Simulation summary

crystal	system	functional	remark	result
aqueous cleavage of the Ge-Si bond of GeH-Si at a corner of a ten-atom cage cut from silicon and capped with H, as on a (111) face, with Si elsewhere (a cluster model of SiGe) by water	3 additional explicit water molecules, pure water, direct pathway without an adduct, not the lowest path found	ωB97M-V/SMD//B3LYP-D4	this method missed its lab check; ωB97M-V's barriers for Ge and SiGe are far above those from measured etch rates	effective activation Gibbs energy at 25 °C (maximum rise above the lowest preceding minimum, reactants included) 200.3 kJ mol⁻¹
aqueous cleavage of the Si-O bond of Si(OH)3-OCH3 (a cluster model of deposited SiO2) by HF	plus 3 explicit H2O, etchant conc. 1 M, proceeding associatively on a path other than the lowest found	DLPNO-CCSD(T)/CBS//B3LYP-D4 plus ωB97M-V/SMD solvation	this method missed its lab check	effective activation Gibbs energy at 25 °C (maximum rise above the lowest preceding minimum, reactants included) 89.1 kJ mol⁻¹
the aqueous cleavage of the Si-O bond of Si(OSiH3)2F-OSiH3 (a cluster model of SiO2) by HF2⁻	3 further explicit waters, etchant at 1 mol/L, an alternative to the lowest path found, associative path	DLPNO-CCSD(T)/CBS//B3LYP-D4 plus ωB97M-V/SMD solvation	this method missed its lab check	effective activation Gibbs energy at 25 °C (maximum rise above the lowest preceding minimum, reactants included) 56.8 kJ mol⁻¹
Si-O bond-breaking step for hydridosilsesquioxane (cluster model SiH(OH)2-OSiH3) reacting with the HF/H3O⁺ pair in water	1 M pre-complexed etchant, +3 explicit H2O, associative route	DLPNO-CCSD(T)/CBS//B3LYP-D4 plus ωB97M-V/SMD solvation	this method missed its lab check	effective activation Gibbs energy at 25 °C (maximum rise above the lowest preceding minimum, reactants included) 64.4 kJ mol⁻¹; base-10 logarithm of the per-bond Eyring rate in s⁻¹ at 25 °C and a pre-associated etchant concentration of 1 mol L⁻¹ 1.5
aqueous-phase scission of the tin–oxygen bond in Sn(OH)3-OSn(OH)3 (a molecular model for SnO2) by the F⁻ ion	no further explicit waters, etchant at 1 mol/L, a path on which the metal first binds the new group	ωB97M-V/SMD//B3LYP-D4	this method missed its lab check; the metal has fewer neighbors than in many solids, so may react far more easily than its film; the metal may hold too few waters; with so few waters the separated reactants lie too high, so the etchant seems too reactive; ωB97M-V's barriers on metals are below measured ones; forms with a further bridge, which can be much lower, were left out	effective activation Gibbs energy at 25 °C (maximum rise above the lowest preceding minimum, reactants included) 111.1 kJ mol⁻¹; log10(k_Eyring/s⁻¹) per bond at 25 °C with 1 mol/L etchant -6.7
Si–O bond cleavage by aqueous F⁻ in SiF3-OGe(OH)3 (a cluster model of SiGe oxide)	with 3 extra explicit water molecules and 1 M etchant, via an associative route	ωB97M-V/C-PCM//B3LYP-D4	this method missed its lab check	effective activation Gibbs energy at 25 °C (maximum rise above the lowest preceding minimum, reactants included) 49.8 kJ mol⁻¹; log10(k_Eyring/s⁻¹) per bond at 25 °C with 1 mol/L etchant 4.1
the aqueous cleavage of the Si-C bond of Si(OH)3-CH3 (a cluster model of a low-k organosilicate) by HF with H3O⁺	3 further explicit waters, etchant at 1 mol/L, its parts already together, associative path	r²SCAN-D4/SMD//B3LYP-D4	this method missed its lab check	effective activation Gibbs energy at 25 °C (maximum rise above the lowest preceding minimum, reactants included) 142.4 kJ mol⁻¹; base-10 logarithm of the per-bond Eyring rate in s⁻¹ at 25 °C and a pre-associated etchant concentration of 1 mol L⁻¹ -12.2
NH3-assisted hydrolysis of the Ge–Si bond in the SiGe cluster model Ge(SiH3)(OH)2-SiH3 in aqueous solution	with 3 extra explicit water molecules and 1 M etchant, via an associative route	ωB97M-V/C-PCM//B3LYP-D4	this method missed its lab check; ωB97M-V's barriers for Ge and SiGe are far above those from measured etch rates	effective activation Gibbs energy at 25 °C (maximum rise above the lowest preceding minimum, reactants included) 110.4 kJ mol⁻¹; log10(k_Eyring/s⁻¹) per bond at 25 °C with 1 mol/L etchant -6.6
aqueous oxidation of the Si-Si bond of Si(OSiH3)(SiH3)(OH)-SiH3 (a cluster model of silicon with oxygen) by H2O2	pathway other than the lowest located, oxidation via two or more elementary steps, 3 additional waters treated explicitly, 1 molar etchant	r²SCAN-D4/SMD//B3LYP-D4	this method missed its lab check	effective activation Gibbs energy at 25 °C (maximum rise above the lowest preceding minimum, reactants included) 60.3 kJ mol⁻¹
the aqueous cleavage of the Si-N bond of Si(NH2)-NH at a corner of the cage Si4(NH)6, whose other corners bear H (a cluster model of silicon nitride) by OH⁻	3 further explicit waters, etchant at 1 mol/L, associative path	ωB97M-V/SMD//B3LYP-D4	this method missed its lab check; ωB97M-V's Si-N barriers are far below those from measured etch rates	effective activation Gibbs energy at 25 °C (maximum rise above the lowest preceding minimum, reactants included) 51.0 kJ mol⁻¹; log10(k_Eyring/s⁻¹) per bond at 25 °C with 1 mol/L etchant 3.9; log k2 (Eyring, per bond, k2 in M⁻¹ s⁻¹, 25 °C, infinite dilution) 3.9
the aqueous cleavage of the Ge-Cl bond of Ge(OH)3-Cl by water	3 further explicit waters, in pure water, associative path	PBE0-D3(BJ)/SMD//B3LYP-D4	this method missed its lab check	effective activation Gibbs energy at 25 °C (maximum rise above the lowest preceding minimum, reactants included) 25.1 kJ mol⁻¹; lg(k/s⁻¹) per bond from Eyring theory in pure H2O at 25 °C 8.4
the aqueous cleavage of the Si-Si bond of Si(OH)3-SiH3 (a cluster model of silicon) by HO2⁻ (keeping its O-O bond)	3 further explicit waters, etchant at 1 mol/L, associative path	r²SCAN-D4/SMD//B3LYP-D4	this method missed its lab check	effective activation Gibbs energy at 25 °C (maximum rise above the lowest preceding minimum, reactants included) 53.7 kJ mol⁻¹; log10(k_Eyring/s⁻¹) per bond at 25 °C with 1 mol/L etchant 3.4
the aqueous oxidation of the Si-H bond of Si(OSiH3)2(SiH3)-H (a cluster model of silicon's native oxide) by HO2⁻	3 further explicit waters, etchant at 1 mol/L, multistep oxidation	LC-ωPBE-D3(BJ)/SMD//B3LYP-D4	this method missed its lab check	effective activation Gibbs energy at 25 °C (maximum rise above the lowest preceding minimum, reactants included) 73.0 kJ mol⁻¹; log10(k_Eyring/s⁻¹) per bond at 25 °C with 1 mol/L etchant 0.0
the aqueous cleavage of the Si-N bond of Si(NH2)2F-NHSiH3 (a cluster model of silicon nitride) by H3PO4	2 further explicit waters, etchant at 1 mol/L, associative path	PBE0-D3(BJ)/SMD//B3LYP-D4	this method missed its lab check; probably overstates the barrier, as another protonated group would leave first; ωB97M-V's Si-N barriers are far below those from measured etch rates	effective activation Gibbs energy at 25 °C (maximum rise above the lowest preceding minimum, reactants included) 23.1 kJ mol⁻¹; log10(k_Eyring/s⁻¹) per bond at 25 °C with 1 mol/L etchant 8.7
wet chemical oxidation of the Si-Si bond of Si(OH)3-SiH3 (Si cluster model) with aqueous H2O2	3 additional explicit water molecules, 1 M etchant, stepwise oxidation	ωB97M-V/C-PCM//B3LYP-D4	this method missed its lab check	effective activation Gibbs energy at 25 °C (maximum rise above the lowest preceding minimum, reactants included) 99.8 kJ mol⁻¹; log10(k_Eyring/s⁻¹) per bond at 25 °C with 1 mol/L etchant -4.7
attack of OH⁻ on Si(OH)3-OAl(OH)2(H2O) (a cluster representing aluminum silicate) that breaks the Si–O bond in water	plus 3 explicit H2O, etchant conc. 1 M, proceeding associatively on a path other than the lowest found	ωB97M-V/SMD//B3LYP-D4	this method missed its lab check; the metal has fewer neighbors than in many solids, so may react far more easily than its film; the metal may hold too few waters; forms with a further bridge, which can be much lower, were left out	effective activation Gibbs energy at 25 °C (maximum rise above the lowest preceding minimum, reactants included) 114.9 kJ mol⁻¹
the aqueous cleavage of the Si-O bond of Si(OH)3-OSi(OH)3 (a cluster model of SiO2) by F⁻	1 further explicit water, etchant at 1 mol/L, associative path	r²SCAN-D4/SMD//B3LYP-D4	this method missed its lab check; with so few waters the separated reactants lie too high, so the etchant seems too reactive	effective activation Gibbs energy at 25 °C (maximum rise above the lowest preceding minimum, reactants included) 50.6 kJ mol⁻¹; log10(k_Eyring/s⁻¹) per bond at 25 °C with 1 mol/L etchant 3.9
aqueous cleavage of the Si-Ge bond of SiH-Ge at a corner of a ten-atom cage cut from silicon and capped with H, as on a (111) face, with Si elsewhere (a cluster model of SiGe) by OH⁻	plus 3 explicit H2O, etchant conc. 1 M, proceeding associatively on a path other than the lowest found	PBE0-D3(BJ)/SMD//B3LYP-D4	this method missed its lab check; rough, as a constrained structure stands in for a saddle; ωB97M-V's barriers for Ge and SiGe are far above those from measured etch rates	effective activation Gibbs energy at 25 °C (maximum rise above the lowest preceding minimum, reactants included) 58.2 kJ mol⁻¹
water-induced Si–Si bond scission in the Si(OH)2F-SiH3 cluster model of silicon in aqueous solution	associative pathway in pure water, 3 extra explicit H2O	ωB97M-V/C-PCM//B3LYP-D4	this method missed its lab check	effective activation Gibbs energy at 25 °C (maximum rise above the lowest preceding minimum, reactants included) 94.3 kJ mol⁻¹; lg(k/s⁻¹) per bond from Eyring theory in pure H2O at 25 °C -3.7
the aqueous cleavage of the Ga-O bond of Ga(OH)2(H2O)-OGa(OH)2(H2O) (a cluster model of Ga2O3) by Cl⁻	3 further explicit waters, etchant at 1 mol/L, a path on which the metal first binds the new group	LC-ωPBE-D3(BJ)/SMD//B3LYP-D4	this method missed its lab check; the metal has fewer neighbors than in many solids, so may react far more easily than its film; the metal may hold too few waters; ωB97M-V's barriers on metals are below measured ones; forms with a further bridge, which can be much lower, were left out	effective activation Gibbs energy at 25 °C (maximum rise above the lowest preceding minimum, reactants included) 29.2 kJ mol⁻¹; log10(k_Eyring/s⁻¹) per bond at 25 °C with 1 mol/L etchant 7.7
rupture of the Si–N linkage of Si(OH)3–NHSiF3 (a molecular model of silicon nitride) on reaction with the F⁻ ion in water	with 3 extra explicit water molecules and 1 M etchant, via an associative route	ωB97M-V/C-PCM//B3LYP-D4	this method missed its lab check; ωB97M-V's Si-N barriers are far below those from measured etch rates	effective activation Gibbs energy at 25 °C (maximum rise above the lowest preceding minimum, reactants included) 64.2 kJ mol⁻¹; log10(k_Eyring/s⁻¹) per bond at 25 °C with 1 mol/L etchant 1.5
the aqueous cleavage of the Si-Si bond of SiH2F-SiH3 (a cluster model of silicon) by HF2⁻	3 further explicit waters, etchant at 1 mol/L, associative path	PBE0-D3(BJ)/SMD//B3LYP-D4	this method missed its lab check	effective activation Gibbs energy at 25 °C (maximum rise above the lowest preceding minimum, reactants included) 70.5 kJ mol⁻¹; log10(k_Eyring/s⁻¹) per bond at 25 °C with 1 mol/L etchant 0.4
Al–O bond cleavage in Al(OH)F(H2O)-OAl(OH)2(H2O) (a cluster model of Al2O3) by OH⁻ in aqueous solution	1 M etchant, +3 explicit H2O, hydrolytic cleavage	ωB97M-V/C-PCM//B3LYP-D4	this method missed its lab check; the metal has fewer neighbors than in many solids, so may react far more easily than its film; the metal may hold too few waters; ωB97M-V's barriers on metals are below measured ones; forms with a further bridge, which can be much lower, were left out	effective activation Gibbs energy at 25 °C (maximum rise above the lowest preceding minimum, reactants included) 29.1 kJ mol⁻¹; log10(k_Eyring/s⁻¹) per bond at 25 °C with 1 mol/L etchant 7.7
aqueous-phase Si–C bond cleavage by H2O in a Si(OSiH3)2(OH)-CH3 cluster model of low-k organosilicate glass	associative pathway in pure water, 3 extra explicit H2O	LC-ωPBE-D3(BJ)/SMD//B3LYP-D4	this method missed its lab check	effective activation Gibbs energy at 25 °C (maximum rise above the lowest preceding minimum, reactants included) 205.6 kJ mol⁻¹; lg(k/s⁻¹) per bond from Eyring theory in pure H2O at 25 °C -23.2
aqueous-phase Si–H bond breaking induced by OH⁻ in the Si(GeH3)2(SiH3)–H cluster representing SiGe	plus 3 explicit H2O, etchant conc. 1 M, proceeding associatively on a path other than the lowest found	r²SCAN-D4/SMD//B3LYP-D4	this method missed its lab check	effective activation Gibbs energy at 25 °C (maximum rise above the lowest preceding minimum, reactants included) 76.7 kJ mol⁻¹
aqueous oxidation of the Si-C bond of Si(OSiH3)3-CH3 (a cluster model of a low-k organosilicate) by peracetic acid	3 additional explicit water molecules, 1 M etchant, stepwise oxidation	ωB97M-V/C-PCM//B3LYP-D4	this method missed its lab check; probably too high, as this functional overestimates saddles with a long O-O bond	effective activation Gibbs energy at 25 °C (maximum rise above the lowest preceding minimum, reactants included) 181.0 kJ mol⁻¹; log10(k_Eyring/s⁻¹) per bond at 25 °C with 1 mol/L etchant -18.9
H3O⁺-assisted cleavage of the Si–N bond of Si(NH2)3-N(SiH3)2 (a Si3N4 model cluster) by H3PO4 in water	1 M pre-complexed etchant, +3 explicit H2O, associative route	ωB97M-V/SMD//B3LYP-D4	this method missed its lab check; probably overstates the barrier, as another protonated group would leave first; ωB97M-V's Si-N barriers are far below those from measured etch rates	effective activation Gibbs energy at 25 °C (maximum rise above the lowest preceding minimum, reactants included) 58.3 kJ mol⁻¹; base-10 logarithm of the per-bond Eyring rate in s⁻¹ at 25 °C and a pre-associated etchant concentration of 1 mol L⁻¹ 2.6
aqueous-phase reaction of HF2⁻ with Si(OSiH3)3-Cl (a cluster representing SiO2 with residual chlorine) that breaks the Si–Cl bond	3 extra explicit H2O, [etchant] = 1 M, direct, adduct-free alternative to the lowest pathway found	ωB97M-V/C-PCM//B3LYP-D4	this method missed its lab check	effective activation Gibbs energy at 25 °C (maximum rise above the lowest preceding minimum, reactants included) 52.6 kJ mol⁻¹
oxidation of the Si–Si bond in the silicon cluster model SiH2F-SiH3 by HO2⁻ in aqueous solution	pathway other than the lowest located, oxidation via two or more elementary steps, 3 additional waters treated explicitly, 1 molar etchant	ωB97M-V/SMD//B3LYP-D4	this method missed its lab check; rough, as a constrained structure stands in for a saddle	effective activation Gibbs energy at 25 °C (maximum rise above the lowest preceding minimum, reactants included) 33.8 kJ mol⁻¹
the aqueous cleavage of the Si-N bond of Si(CH3)2(NH2)-NHSiH3 (a cluster model of SiCN) by F⁻	3 further explicit waters, etchant at 1 mol/L, associative path	r²SCAN-D4/SMD//B3LYP-D4	this method missed its lab check; ωB97M-V's Si-N barriers are far below those from measured etch rates	effective activation Gibbs energy at 25 °C (maximum rise above the lowest preceding minimum, reactants included) 84.2 kJ mol⁻¹; log10(k_Eyring/s⁻¹) per bond at 25 °C with 1 mol/L etchant -2.0
aqueous oxidation of the Si-Si bond of SiH-Si across the dimer of a nine-atom cage cut from Si(100) and capped with H (a cluster model of silicon) by H2O2	alternative to the lowest reaction path found, via single-step oxidation, 3 extra explicit waters, c(etchant) = 1 mol/L	r²SCAN-D4/SMD//B3LYP-D4	this method missed its lab check	effective activation Gibbs energy at 25 °C (maximum rise above the lowest preceding minimum, reactants included) 88.9 kJ mol⁻¹
rupture of the Zr–N bond of Zr(OH)3-NH2 (a molecular model of the oxidised surface of zirconium nitride) by the HF2⁻ anion in water	explicit solvation by 3 further H2O, 1 mol dm⁻³ etchant, mechanism in which the metal first coordinates the new ligand	PBE0-D3(BJ)/SMD//B3LYP-D4	this method missed its lab check; the metal has fewer neighbors than in many solids, so may react far more easily than its film; the metal may hold too few waters; ωB97M-V's barriers on metals are below measured ones	effective activation Gibbs energy at 25 °C (maximum rise above the lowest preceding minimum, reactants included) 43.4 kJ mol⁻¹; log10(k_Eyring/s⁻¹) per bond at 25 °C with 1 mol/L etchant 5.2